Task: estimate the r2SCAN result for CaCd$_{4}$O$_{5}$ (I4/m, tetragonal).
Answer: m$_{e}$* 0.22 m_0

Q: What does r2SCAN+rVV10 give for PtGa2Br8 (C2/m)?
A: The m$_{e}$* is 5.40 m_0.

Q: What does r2SCAN give for BaMg$_{2}$OsH$_{8}$ (P4$_{2}$/mmc, tetragonal)?
A: The m$_{e}$* is 0.67 m_0.

Task: estimate the r2SCAN+rVV10 result for C$_{16}$H$_{17}$NO$_{4}$SZn (P2$_{1}$, monoclinic).
Answer: m$_{e}$* 16.00 m_0

Q: What does r2SCAN+rVV10 give for Ra$_{2}$Cu$_{2}$PuS$_{5}$ (C2/m, monoclinic)?
A: The m$_{e}$* is 5.90 m_0.

Q: What does r2SCAN give for RbMnOsO6 (P312)?
A: The m$_{e}$* is 7.20 m_0.

Q: What does r2SCAN+U give for In3UBr2Cl6 (C2/m)?
A: The m$_{e}$* is 0.69 m_0.

Q: What does r2SCAN give for Ca$_{4}$PdN$_{2}$ (Cmcm, orthorhombic)?
A: The m$_{e}$* is 0.69 m_0.